Formula; Symmetry; Method; Result
Ag3ZnGa12; P4/mmm; r2SCAN meta-GGA; "electron occupation of the 4d subshell per silver atom 9.7; DOS-weighted average of E − EF over occupied Ag 4d states -5.30 eV; electron occupation of the 3d subshell per zinc atom 10; DOS-weighted average of E − EF over occupied Zn 3d states -7.71 eV; electron occupation of the 4s subshell per gallium atom 1.3; DOS-weighted average of E − EF over occupied Ga 4s states -5.48 eV"
SrRh2GeAs; I4mm; r2SCAN meta-GGA; "electron occupation of the 4d subshell per rhodium atom 8.4; DOS-weighted average of E − EF over occupied Rh 4d states -3.19 eV; electron occupation of the 4s subshell per germanium atom 1.5; DOS-weighted average of E − EF over occupied Ge 4s states -9.31 eV; electron occupation of the 4p subshell per germanium atom 2.9; DOS-weighted average of E − EF over occupied Ge 4p states -3.82 eV"
MgCuGa2; R3m; r2SCAN meta-GGA; "electron occupation of the 3d subshell per copper atom 9.7; DOS-weighted average of E − EF over occupied Cu 3d states -3.90 eV; electron occupation of the 4s subshell per gallium atom 1.3; DOS-weighted average of E − EF over occupied Ga 4s states -6.51 eV; electron occupation of the 4p subshell per gallium atom 2.6; DOS-weighted average of E − EF over occupied Ga 4p states -3.52 eV"
Na4ScNp3N8; C2/m; r2SCAN meta-GGA; "electron occupation of the 2p subshell per nitrogen atom 3.9; DOS-weighted average of E − EF over occupied N 2p states -3.12 eV"
ordered Zr0.5Ti0.5PdSn; Pm; r2SCAN meta-GGA; "electron occupation of the 4d subshell per zirconium atom 2.9; occupied Zr 4d band center relative to the valence band maximum -2.11 eV; electron occupation of the 3d subshell per titanium atom 2.7; occupied Ti 3d band center relative to the valence band maximum -1.51 eV; electron occupation of the 4d subshell per palladium atom 9.2; occupied Pd 4d band center relative to the valence band maximum -3.94 eV"
La3Ni4Sb4; Immm; r2SCAN meta-GGA; "electron occupation of the 5d subshell per lanthanum atom 2.3; DOS-weighted average of E − EF over occupied La 5d states -2.45 eV; electron occupation of the 4f subshell per lanthanum atom 0.2; DOS-weighted average of E − EF over occupied La 4f states -1.75 eV; electron occupation of the 3d subshell per nickel atom 9.0; DOS-weighted average of E − EF over occupied Ni 3d states -1.65 eV"
SrCa4Pt2; P21/m; r2SCAN meta-GGA; "electron occupation of the 5d subshell per platinum atom 9.5; DOS-weighted average of E − EF over occupied Pt 5d states -3.01 eV"
Ca2Ni2Zn; Immm; r2SCAN meta-GGA; "electron occupation of the 3d subshell per nickel atom 9.1; DOS-weighted average of E − EF over occupied Ni 3d states -1.51 eV; electron occupation of the 3d subshell per zinc atom 10; DOS-weighted average of E − EF over occupied Zn 3d states -7.25 eV"
Cs2BaInBr5; Cmc21; r²SCAN+rVV10; "electron occupation of the 5p subshell per indium atom 0.9; electron occupation of the 4p subshell per bromine atom 5.7; occupied Br 4p band center relative to the valence band maximum -2.49 eV"
La2Cu4Ga3Sn; P-4m2; r2SCAN meta-GGA; "electron occupation of the 5p subshell per tin atom 2.9; DOS-weighted average of E − EF over occupied Sn 5p states -3.11 eV"
Lu(HSeO3)(SeO3)·2H2O; P212121; r²SCAN+rVV10; "electron occupation of the 4p subshell per selenium atom 2.1; occupied Se 4p band center relative to the valence band maximum -4.56 eV; electron occupation of the 2p subshell per oxygen atom 4.9; occupied O 2p band center relative to the valence band maximum -2.69 eV"
BiCmCl6; C2; r²SCAN+rVV10; "electron occupation of the 6s subshell per bismuth atom 2.0; occupied Bi 6s band center relative to the valence band maximum -8.71 eV; electron occupation of the 6p subshell per bismuth atom 1.8; number of electrons in occupied 6d states per curium atom 1.7; number of electrons in occupied 5f states per curium atom 7.1; ε_5f − E_VBM (Cm, occupied states) -1.39 eV"
C6H18Mn2O16; P-1; r²SCAN+U+rVV10; "electron occupation of the 2p subshell per oxygen atom 4.9; occupied O 2p band center relative to the valence band maximum -4.64 eV"
Tl3Ba2US6; C2/m; r²SCAN+rVV10; "electron occupation of the 6s subshell per thallium atom 1.9; occupied Tl 6s band center relative to the valence band maximum -4.16 eV; electron occupation of the 6p subshell per thallium atom 0.9; electron occupation of the 5p subshell per barium atom 6.0; occupied Ba 5p band center relative to the valence band maximum -12.37 eV; electron occupation of the 6d subshell per uranium atom 2.7"
Y2Ir2Ga; C2/c; r2SCAN meta-GGA; "electron occupation of the 4d subshell per yttrium atom 2.0; DOS-weighted average of E − EF over occupied Y 4d states -2.81 eV; electron occupation of the 5d subshell per iridium atom 8.1; DOS-weighted average of E − EF over occupied Ir 5d states -2.86 eV; electron occupation of the 4s subshell per gallium atom 1.2; DOS-weighted average of E − EF over occupied Ga 4s states -7.13 eV"
Cs3Rb2CeF9; P-3m1; r2SCAN meta-GGA; "electron occupation of the 4f subshell per cerium atom 0.8; occupied Ce 4f band center relative to the valence band maximum -2.38 eV; electron occupation of the 2p subshell per fluorine atom 5.6; occupied F 2p band center relative to the valence band maximum -1.75 eV"
C6H6N10O8; P-1; r²SCAN+rVV10; "electron occupation of the 2p subshell per nitrogen atom 2.8; occupied N 2p band center relative to the valence band maximum -6.37 eV"
RbPbCuS2; P2/c; r²SCAN+rVV10; "electron occupation of the 4p subshell per rubidium atom 6.0; occupied Rb 4p band center relative to the valence band maximum -10.82 eV; electron occupation of the 6s subshell per lead atom 1.9; occupied Pb 6s band center relative to the valence band maximum -7.42 eV; electron occupation of the 6p subshell per lead atom 1.7; electron occupation of the 3d subshell per copper atom 9.7"
Ti4PN2; Cmcm; r2SCAN meta-GGA; "electron occupation of the 3d subshell per titanium atom 2.8; DOS-weighted average of E − EF over occupied Ti 3d states -2.75 eV; electron occupation of the 3p subshell per phosphorus atom 3.8; DOS-weighted average of E − EF over occupied P 3p states -4.64 eV; electron occupation of the 2p subshell per nitrogen atom 4.2; DOS-weighted average of E − EF over occupied N 2p states -5.35 eV"
PdCu2Ga2; C2/m; r2SCAN meta-GGA; "electron occupation of the 4p subshell per gallium atom 2.4; DOS-weighted average of E − EF over occupied Ga 4p states -4.25 eV"
La12Co6Ag; Im-3; r2SCAN meta-GGA; "electron occupation of the 4d subshell per silver atom 9.8; DOS-weighted average of E − EF over occupied Ag 4d states -4.54 eV"
Cu2CdB2O6; P21/c; r²SCAN+U; "electron occupation of the 3d subshell per copper atom 9.2; occupied Cu 3d band center relative to the valence band maximum -3.36 eV; electron occupation of the 4d subshell per cadmium atom 9.9; occupied Cd 4d band center relative to the valence band maximum -6.43 eV; electron occupation of the 2p subshell per boron atom 1.1; occupied B 2p band center relative to the valence band maximum -5.45 eV"
LaY3Te4; Cmmm; r²SCAN+rVV10; "electron occupation of the 5p subshell per tellurium atom 4.5; DOS-weighted average of E − EF over occupied Te 5p states -4.53 eV"
La5Mg8Si8; C2/m; r2SCAN meta-GGA; "electron occupation of the 5d subshell per lanthanum atom 2.3; DOS-weighted average of E − EF over occupied La 5d states -2.65 eV; electron occupation of the 4f subshell per lanthanum atom 0.2; DOS-weighted average of E − EF over occupied La 4f states -1.76 eV; electron occupation of the 3p subshell per silicon atom 3.7; DOS-weighted average of E − EF over occupied Si 3p states -2.36 eV"
IrNb3Te6; P6322; r2SCAN meta-GGA; "electron occupation of the 5p subshell per tellurium atom 4.1; DOS-weighted average of E − EF over occupied Te 5p states -3.91 eV"
Ti6Ir5Zn; C2/m; r2SCAN meta-GGA; "electron occupation of the 3d subshell per titanium atom 2.9; DOS-weighted average of E − EF over occupied Ti 3d states -2.62 eV; electron occupation of the 5d subshell per iridium atom 8.0; DOS-weighted average of E − EF over occupied Ir 5d states -3.67 eV; electron occupation of the 3d subshell per zinc atom 9.9; DOS-weighted average of E − EF over occupied Zn 3d states -7.57 eV"
LaYAs2; R-3m; r²SCAN+rVV10; "electron occupation of the 5d subshell per lanthanum atom 2.0; electron occupation of the 4f subshell per lanthanum atom 0.2; DOS-weighted average of E − EF over occupied La 4f states -1.37 eV; electron occupation of the 4d subshell per yttrium atom 1.9; electron occupation of the 4s subshell per arsenic atom 1.5; DOS-weighted average of E − EF over occupied As 4s states -9.90 eV"
MnIrAsO6; P-31c; r²SCAN+U; "electron occupation of the 4p subshell per arsenic atom 1.1; DOS-weighted average of E − EF over occupied As 4p states -7.07 eV; electron occupation of the 2p subshell per oxygen atom 4.9; DOS-weighted average of E − EF over occupied O 2p states -4.49 eV"
Sr6Au2P; Pnnm; r2SCAN meta-GGA; "electron occupation of the 5d subshell per gold atom 9.9; DOS-weighted average of E − EF over occupied Au 5d states -4.78 eV; electron occupation of the 3p subshell per phosphorus atom 5.0; DOS-weighted average of E − EF over occupied P 3p states -2.18 eV"
PdAg2Zn6; P-62m; r2SCAN meta-GGA; "electron occupation of the 4d subshell per palladium atom 9.6; DOS-weighted average of E − EF over occupied Pd 4d states -3.43 eV; electron occupation of the 4d subshell per silver atom 9.9; DOS-weighted average of E − EF over occupied Ag 4d states -5.53 eV; electron occupation of the 3d subshell per zinc atom 10; DOS-weighted average of E − EF over occupied Zn 3d states -7.73 eV"
PtAgB; R-3m; r2SCAN meta-GGA; "electron occupation of the 5d subshell per platinum atom 8.8; DOS-weighted average of E − EF over occupied Pt 5d states -4.72 eV; electron occupation of the 4d subshell per silver atom 9.9; DOS-weighted average of E − EF over occupied Ag 4d states -4.79 eV; electron occupation of the 2p subshell per boron atom 2.4; DOS-weighted average of E − EF over occupied B 2p states -6.14 eV"
Y6Mn2In; Immm; r2SCAN meta-GGA; "electron occupation of the 4d subshell per yttrium atom 2.1; DOS-weighted average of E − EF over occupied Y 4d states -1.22 eV; electron occupation of the 3d subshell per manganese atom 5.6; DOS-weighted average of E − EF over occupied Mn 3d states -2.92 eV; electron occupation of the 5s subshell per indium atom 1.2; DOS-weighted average of E − EF over occupied In 5s states -5.64 eV"